Calculated properties

When an H atom (neighbours Zn at 1.62 Å (which has 3 O), Zn at 1.73 Å (3 O); nearest O at 2.59 and 2.76 Å) at an O vacancy holding one H (charge -1; as H on metal; the missing O was bonded to 1 Ga and 3 Zn; nearest metals Zn at 1.9 Å, Zn at 2.0 Å, Ga at 2.1 Å, Zn at 2.7 Å and Ga at 2.8 Å) in amorphous In-Ga-Zn oxide (In:Ga:Zn = 1:3:6) is calculated with LAK on r²SCAN geometries (remark: such values missed their lab check, which had only other elements; a learned potential made the glass; metals trap two of the electrons, and in HSE06 such forms are almost never as stable as charge +1), the ²H quadrupole coupling constant C_Q is 0.054 MHz and the quadrupolar asymmetry parameter ηQ is 0.76.
When an H atom (of a hydroxyl; nearest O at 0.971 and 1.97 Å; its O has Zn at 1.93 Å (which has 4 O), Zn at 1.97 Å (3 O)) at interstitial H (charge -1; as a hydroxyl; nearest metals Zn at 2.4 Å, Zn at 2.5 Å, Zn at 2.6 Å, Zn at 2.6 Å and Ga at 3.2 Å) in amorphous Ga-Zn oxide (Ga:Zn = 1:2) is calculated with r²SCAN (remark: such values missed their lab check, which had only other elements; a learned potential made the glass; metals trap two of the electrons, and in HSE06 such forms are almost never as stable as charge +1; includes a lasting rearrangement of the glass), the ²H quadrupole coupling constant C_Q is 0.276 MHz and the quadrupolar asymmetry parameter ηQ is 0.03.
When an H atom (neighbours Ga at 1.61 Å (which has 3 O), In at 2.09 Å (5 O); nearest O at 2.52 and 2.66 Å) at an O vacancy holding one H (charge +1; as H on metal; the missing O was bonded to 2 In and 1 Ga; nearest metals Ga at 1.9 Å, In at 2.3 Å, In at 2.6 Å, In at 3.2 Å and In at 3.4 Å) in amorphous oxide of In and Ga in the atomic ratio 2:1 is calculated with HSE06 on r²SCAN geometries (remark: such values missed their lab check, which had only other elements; a learned potential made the glass), the ²H quadrupole coupling constant C_Q is 0.073 MHz and the quadrupolar asymmetry parameter ηQ is 0.24.
When an H atom (of a hydroxyl; nearest O at 0.992 and 1.74 Å; its O has In at 2.14 Å (which has 5 O), In at 2.24 Å (6 O)) at two interstitial H from a split H2 (charge 0; as one H on metal and a hydroxyl; the metals nearest to either H are Zn at 1.6 Å, Zn at 1.7 Å, In at 2.6 Å, Zn at 2.6 Å and In at 2.6 Å) in amorphous oxide of In and Zn in the atomic ratio 2:1 is calculated with HSE06 on r²SCAN geometries (remark: such values missed their lab check, which had only other elements; a learned potential made the glass), the ²H quadrupole coupling constant C_Q is 0.214 MHz and the quadrupolar asymmetry parameter ηQ is 0.06.
When an H atom (neighbours Zn at 1.81 Å (which has 4 O), In at 1.90 Å (4 O); nearest O at 2.54 and 2.59 Å) at an O vacancy with one H 4.2 Å away (charge -1; as H on metal; the missing O was bonded to 2 In and 2 Zn; the metals nearest to the vacant site are In at 1.6 Å, Zn at 2.0 Å, Zn at 2.5 Å, In at 3.1 Å and Zn at 3.3 Å) in amorphous oxide of In and Zn in the atomic ratio 1:2 is calculated with r²SCAN (remark: such values missed their lab check, which had only other elements; a learned potential made the glass; it may ionize in a larger cell; metals trap two of the electrons, and in HSE06 such forms are almost never as stable as charge +1; the sign means little, as η is near 1), the ²H quadrupole coupling constant C_Q is 0.029 MHz and the quadrupolar asymmetry parameter ηQ is 0.91.
When an H atom (of a hydroxyl; nearest O at 0.981 and 1.65 Å; its O has Ga at 1.85 Å (which has 4 O), Zn at 2.13 Å (5 O)) at interstitial H (charge -1; as a hydroxyl; nearest metals Ga at 2.3 Å, Ga at 2.5 Å, Ga at 2.6 Å, Zn at 2.7 Å and Ga at 2.9 Å) in amorphous oxide of Ga and Zn in the atomic ratio 5:1 is calculated with HSE06 on r²SCAN geometries (remark: such values missed their lab check, which had only other elements; a learned potential made the glass; metals trap two of the electrons), the ²H quadrupole coupling constant C_Q is 0.238 MHz and the quadrupolar asymmetry parameter ηQ is 0.09.
When an H atom (neighbours Ga at 1.59 Å (which has 3 O), In at 2.34 Å (5 O); nearest O at 2.57 and 2.63 Å) at interstitial H (charge -1; as H on metal; nearest metals Ga at 1.6 Å, In at 2.3 Å, Ga at 3.0 Å, In at 3.1 Å and Ga at 3.2 Å) in amorphous oxide of In and Ga in the atomic ratio 1:5 is calculated with r²SCAN (remark: such values missed their lab check, which had only other elements; a learned potential made the glass; usually not the lowest form at this charge), the ²H quadrupole coupling constant C_Q is 0.073 MHz and the quadrupolar asymmetry parameter ηQ is 0.10.
When an H atom (of a hydroxyl; nearest O at 1.004 and 1.55 Å; its O has Ga at 1.93 Å (which has 3 O), In at 2.27 Å (6 O), Zn at 2.28 Å (5 O)) at interstitial H (charge -1; as a hydroxyl; nearest metals Zn at 2.5 Å, In at 2.6 Å, In at 2.6 Å, Ga at 2.6 Å and In at 2.9 Å) in amorphous indium gallium zinc oxide with an atomic ratio of In:Ga:Zn = 3:1:1 is calculated with LAK on r²SCAN geometries (remark: such values missed their lab check, which had only other elements; a learned potential made the glass; metals trap two of the electrons, and in HSE06 such forms are almost never as stable as charge +1; includes a lasting rearrangement of the glass), the ²H quadrupole coupling constant C_Q is 0.175 MHz and the quadrupolar asymmetry parameter ηQ is 0.04.
We ran HSE06 on r²SCAN geometries on an H atom (of a hydroxyl; nearest O at 0.988 and 1.83 Å; its O has In at 2.16 Å (which has 6 O), In at 2.23 Å (5 O), In at 2.51 Å (6 O)) at interstitial H (charge +1; as a hydroxyl; nearest metals Ga at 2.6 Å, In at 2.6 Å, In at 2.8 Å, In at 3.0 Å and In at 3.3 Å) in amorphous indium gallium zinc oxide with an atomic ratio of In:Ga:Zn = 4:1:1 (remark: such values missed their lab check, which had only other elements; a learned potential made the glass; the structure isn't a minimum in HSE06; includes a lasting rearrangement of the glass) and found that its ²H quadrupole coupling constant C_Q is 0.227 MHz and its quadrupolar asymmetry parameter ηQ is 0.07.
We ran LAK on r²SCAN geometries on an H atom (of a hydroxyl; nearest O at 0.974 and 1.99 Å; its O has In at 2.19 Å (which has 6 O), In at 2.22 Å (6 O)) at interstitial H (charge -1; as a hydroxyl; nearest metals Zn at 2.6 Å, Zn at 2.6 Å, In at 2.7 Å, In at 2.7 Å and Zn at 3.0 Å) in amorphous oxide of In and Zn in the atomic ratio 1:1 (remark: such values missed their lab check, which had only other elements; a learned potential made the glass; it may ionize in a larger cell; metals trap two of the electrons, and in HSE06 such forms are almost never as stable as charge +1; includes a lasting rearrangement of the glass) and found that its ²H quadrupole coupling constant C_Q is 0.266 MHz and its quadrupolar asymmetry parameter ηQ is 0.10.
We ran HSE06 on r²SCAN geometries on an H atom (neighbours Zn at 1.75 Å (which has 3 O), Zn at 1.94 Å (4 O), Zn at 2.05 Å (4 O); nearest O at 2.58 and 2.76 Å) at an O vacancy holding one H (charge -1; as H on metal; the missing O was bonded to 1 In and 3 Zn; nearest metals Zn at 1.7 Å, Zn at 1.9 Å, In at 2.0 Å, Zn at 2.1 Å and Zn at 3.3 Å) in amorphous indium gallium zinc oxide with an atomic ratio of In:Ga:Zn = 3:1:2 (remark: such values missed their lab check, which had only other elements; a learned potential made the glass; it may ionize in a larger cell; metals trap two of the electrons, and in HSE06 such forms are almost never as stable as charge +1) and found that its ²H quadrupole coupling constant C_Q is 0.045 MHz and its quadrupolar asymmetry parameter ηQ is 0.51.
We ran HSE06 on r²SCAN geometries on an H atom (neighbours In at 1.85 Å (which has 5 O); nearest O at 2.69 and 2.76 Å) at interstitial H (charge -1; as H on metal; nearest metals In at 1.9 Å, In at 2.8 Å, In at 2.8 Å, In at 3.1 Å and In at 3.5 Å) in amorphous In2O3 (remark: such values missed their lab check, which had only other elements; a learned potential made the glass; usually not the lowest form at this charge) and found that its ²H quadrupole coupling constant C_Q is 0.042 MHz and its quadrupolar asymmetry parameter ηQ is 0.17.
We ran HSE06 on r²SCAN geometries on an H atom (neighbours Zn at 1.63 Å (which has 3 O), Zn at 1.73 Å (3 O); nearest O at 2.48 and 2.64 Å) at an O vacancy holding one H (charge +1; as H on metal; the missing O was bonded to 2 In and 2 Zn; nearest metals Zn at 1.9 Å, Zn at 2.0 Å, In at 2.2 Å, In at 2.4 Å and Ga at 3.3 Å) in amorphous indium gallium zinc oxide with an atomic ratio of In:Ga:Zn = 5:1:3 (remark: such values missed their lab check, which had only other elements; a learned potential made the glass) and found that its ²H quadrupole coupling constant C_Q is 0.064 MHz and its quadrupolar asymmetry parameter ηQ is 0.41.
We ran LAK on r²SCAN geometries on an H atom (of a hydroxyl; nearest O at 0.989 and 1.72 Å; its O has Zn at 2.04 Å (which has 4 O), Zn at 2.06 Å (4 O), In at 2.47 Å (6 O)) at interstitial H (charge +1; as a hydroxyl; nearest metals Zn at 2.4 Å, Zn at 2.4 Å, Zn at 2.5 Å, In at 2.7 Å and Zn at 2.7 Å) in amorphous oxide of In and Zn in the atomic ratio 1:5 (remark: such values missed their lab check, which had only other elements; a learned potential made the glass) and found that its ²H quadrupole coupling constant C_Q is 0.213 MHz and its quadrupolar asymmetry parameter ηQ is 0.06.
We ran LAK on r²SCAN geometries on an H atom (of a hydroxyl; nearest O at 0.987 and 1.59 Å; its O has Ga at 2.00 Å (which has 5 O), Ga at 2.14 Å (6 O), In at 2.32 Å (5 O)) at interstitial H (charge -1; as a hydroxyl; nearest metals Ga at 2.5 Å, Ga at 2.5 Å, Ga at 2.5 Å, Ga at 2.6 Å and In at 2.8 Å) in amorphous oxide of In and Ga in the atomic ratio 1:2 (remark: such values missed their lab check, which had only other elements; a learned potential made the glass; metals trap two of the electrons, and in HSE06 such forms are almost never as stable as charge +1; includes a lasting rearrangement of the glass) and found that its ²H quadrupole coupling constant C_Q is 0.214 MHz and its quadrupolar asymmetry parameter ηQ is 0.03.
When an H atom (of a hydroxyl; nearest O at 1.005 and 1.58 Å; its O has Zn at 1.90 Å (which has 4 O), Zn at 1.95 Å (4 O), Ga at 2.26 Å (5 O)) at interstitial H (charge +1; as a hydroxyl; nearest metals Ga at 2.3 Å, Zn at 2.4 Å, Zn at 2.4 Å, Ga at 2.7 Å and Ga at 3.0 Å) in amorphous In-Ga-Zn oxide (In:Ga:Zn = 1:4:1) is calculated with LAK on r²SCAN geometries (remark: such values missed their lab check, which had only other elements; a learned potential made the glass), the ²H quadrupole coupling constant C_Q is 0.175 MHz and the quadrupolar asymmetry parameter ηQ is 0.06.
We ran r²SCAN on an H atom (neighbours Ga at 1.62 Å (which has 4 O), Ga at 1.78 Å (3 O); nearest O at 2.40 and 2.46 Å; H at 2.18 Å) at an O vacancy holding two H (charge 0; as two H on metals; the missing O was bonded to 3 Ga; nearest metals Ga at 1.6 Å, Ga at 2.0 Å, Ga at 2.1 Å, Ga at 3.0 Å and Ga at 3.6 Å) in amorphous Ga2O3 (a-Ga2O3) (remark: such values missed their lab check, which had only other elements; a learned potential made the glass) and found that its ²H quadrupole coupling constant C_Q is 0.078 MHz and its quadrupolar asymmetry parameter ηQ is 0.25.
When an H atom (neighbours Zn at 1.61 Å (which has 4 O), Zn at 1.96 Å (4 O), In at 2.43 Å (3 O); nearest O at 2.45 and 2.70 Å) at an O vacancy holding one H (charge -1; as H on metal; the missing O was bonded to 2 In, 1 Ga and 1 Zn; nearest metals In at 1.8 Å, In at 2.2 Å, Ga at 2.4 Å, Zn at 2.8 Å and Zn at 3.4 Å) in amorphous indium gallium zinc oxide with an atomic ratio of In:Ga:Zn = 2:1:3 is calculated with HSE06 on r²SCAN geometries (remark: such values missed their lab check, which had only other elements; a learned potential made the glass; it may ionize in a larger cell; metals trap two of the electrons, and in HSE06 such forms are almost never as stable as charge +1; includes a lasting rearrangement of the glass), the ²H quadrupole coupling constant C_Q is 0.052 MHz and the quadrupolar asymmetry parameter ηQ is 0.34.
When an H atom (neighbours Ga at 1.64 Å (which has 3 O), Zn at 1.87 Å (4 O); nearest O at 2.70 and 2.71 Å) at an O vacancy holding two H (charge +2; as one H on metal and a hydroxyl; the missing O was bonded to 2 Ga and 1 Zn; nearest metals Ga at 1.8 Å, Zn at 1.9 Å, Ga at 2.8 Å, Ga at 3.2 Å and In at 3.5 Å) in amorphous indium gallium zinc oxide with an atomic ratio of In:Ga:Zn = 10:1:1 is calculated with LAK on r²SCAN geometries (remark: such values missed their lab check, which had only other elements; a learned potential made the glass), the ²H quadrupole coupling constant C_Q is 0.067 MHz and the quadrupolar asymmetry parameter ηQ is 0.22.